10-cation-layer rutile (P42/mnm) TiO2(101) slab in vacuum, bare by LDA on r²SCAN+rVV10 geometries (remark: not checked against measurements; these methods wrongly put other TiO2 phases below rutile) => excess energy over the rutile-type (P42/mnm) bulk crystal 214.3 meV per cation